First-principles data

* elementary step CH<sub>3</sub>CH* + * → CH<sub>3</sub>C* + H* on CoSi<sub>2</sub>(111) with Si termination: RPBE//rev-vdW-DF2 (remark: not checked against measurements) reaction energy for separately adsorbed reactants and products 0.63 eV
* α-cristobalite SiO<sub>2</sub>(101) with single silanols (one OH per surface Si) at 4.9 per nm², reaction O-SiMe2(NMe2)* + OH → O-SiMe2(OH)* + NMe2 (ligand's substitution by a radical; following O-H* + SiMe2(NMe2)2 → O-SiMe2(NMe2)* + HNMe2; the grafted Si is bonded to one O of the surface), 1.63 nm² surface cell: ωB97M-V//r2SCAN+rVV10 (remark: not checked against measurements) reaction energy from separated reactants to separated products -1.50 eV
* the reaction SiH2I* → SiHI* + H* on Ru/Si-terminated CsCl-type RuSi(110): optB88-vdW//rev-vdW-DF2 (remark: not checked against measurements) reaction energy for separately adsorbed reactants and products 0.31 eV
* clean (100) surface of TiN, reaction Mo(NtBu)2(NMe2)2 → Mo(NtBu)2(NMe2)* + NMe2* (Mo(NtBu)2(NMe2)2 = bis(tert-butylimido)bis(dimethylamido)molybdenum) at a full inhibitor layer of acetic acid (bound by AcOH → C2H3O2* + ½ H2; 5.6 per nm²), 1.78 nm² supercell: r2SCAN+rVV10 (remark: not checked against measurements; a surface atom is drawn up, over an unknown barrier; the inhibitors move aside, over an unknown barrier) energy of the adsorbed products relative to the separated reactants 2.75 eV